First-principles data

Ni2RuFeY4 [I4/mmm], (110) biaxial strain, ε∥ = -2.25%, ε⊥ = 0 by MS-B86bl -> mean density of states in a window of roughly ±0.2 eV centred on EF 0.389 states/eV per atom